{"formula": "tetragonal LiBeBi", "sg": "P4/nmm, tetragonal", "xc": "WC", "remark": "doubtful", "lowest optical-branch frequency at the BZ center (negative for an imaginary mode) [cm⁻¹]": 15.21}
{"formula": "Si2GeSn", "sg": "R3m", "case": "+2.4% uniaxial strain along [1-100]", "xc": "LDA", "lowest optical-branch frequency at the BZ center (negative for an imaginary mode) [cm⁻¹]": 60.25}
{"formula": "orthorhombic HfZrTi2O8", "sg": "Cmm2, orthorhombic", "case": "+1% uniaxial deformation along [100], cell otherwise fixed", "xc": "r²SCAN", "lowest optical-branch frequency at the BZ center (negative for an imaginary mode) [cm⁻¹]": -86.99}
{"formula": "orthorhombic BeCd2ZnSe4", "sg": "Pmm2, orthorhombic", "xc": "PET-OMat-S (machine-learned potential)", "lowest optical-branch frequency at the BZ center (negative for an imaginary mode) [cm⁻¹]": 45.85}
{"formula": "tetragonal NiCuAl2", "sg": "P4/mmm, tetragonal", "case": "at the lattice parameters of RuCuAl2", "xc": "SevenNet-0 (machine-learned potential)", "lowest optical-branch frequency at the BZ center (negative for an imaginary mode) [cm⁻¹]": -30.05}
{"formula": "orthorhombic Ca3PSb", "sg": "Pmm2, orthorhombic", "case": "(010)-plane biaxial strain: -1.5%", "xc": "PET-MAD-S 1.6 (machine-learned potential)", "lowest optical-branch frequency at the BZ center (negative for an imaginary mode) [cm⁻¹]": 77.84}
{"formula": "hexagonal Ga2SeS", "sg": "P-6m2, hexagonal", "xc": "PBE+D3(BJ)", "lowest optical-branch frequency at the BZ center (negative for an imaginary mode) [cm⁻¹]": 21.23}
{"formula": "orthorhombic NaLaZr2O6", "sg": "Pmm2, orthorhombic", "xc": "PBE", "lowest optical-branch frequency at the BZ center (negative for an imaginary mode) [cm⁻¹]": 51.14}